{"formula": "Ag3CsTe2", "sg": "C2/m", "xc": "DFT-r2SCAN", "magnetic moment per atom [μB per atom]": 0.00}
{"formula": "BeLi2Si", "sg": "R-3m", "xc": "DFT-r2SCAN", "magnetic moment per atom [μB per atom]": 0.00}
{"formula": "Al3CaNi2", "sg": "P6/mmm", "xc": "r2SCAN+rVV10", "magnetic moment per atom [μB per atom]": 0.00}
{"formula": "GaHfMo8", "sg": "R-3m", "xc": "DFT-r2SCAN", "magnetic moment per atom [μB per atom]": 0.00}
{"formula": "LaCoGeH", "sg": "P4/nmm", "xc": "DFT-PBEsol", "magnetic moment per atom [μB per atom]": 0.00}
{"formula": "GeO4Po", "sg": "P2/c", "xc": "DFT-r2SCAN", "magnetic moment per atom [μB per atom]": 0.00}
{"formula": "Ba2BiCd", "sg": "Fm-3m", "xc": "DFT-r2SCAN", "magnetic moment per atom [μB per atom]": 0.00}
{"formula": "AuK3Li2", "sg": "P4/nmm", "xc": "DFT-r2SCAN", "magnetic moment per atom [μB per atom]": 0.00}
{"formula": "BiF15Zr3", "sg": "R3m", "xc": "DFT-r2SCAN", "magnetic moment per atom [μB per atom]": 0.00}
{"formula": "strontium difluoride (SrF2)", "sg": "P-62m", "xc": "DFT-r2SCAN", "magnetic moment per atom [μB per atom]": 0.00}
{"formula": "As2SSn", "sg": "Pmn21", "xc": "r2SCAN+rVV10", "magnetic moment per atom [μB per atom]": 0.00}
{"formula": "LuOs2Si2", "sg": "I4/mmm", "xc": "DFT-r2SCAN", "magnetic moment per atom [μB per atom]": 0.00}
{"formula": "Ca2GeSnTe4", "sg": "Cm", "xc": "DFT-r2SCAN", "magnetic moment per atom [μB per atom]": 0.00}
{"formula": "BiCuTe2", "sg": "R-3m", "xc": "DFT-HSE06", "magnetic moment per atom [μB per atom]": 0.00}
{"formula": "I2InLaO", "sg": "P4/nmm", "xc": "rev-vdW-DF2", "magnetic moment per atom [μB per atom]": 0.00}
{"formula": "MgAuBi", "sg": "F-43m", "xc": "DFT-r2SCAN", "magnetic moment per atom [μB per atom]": 0.00}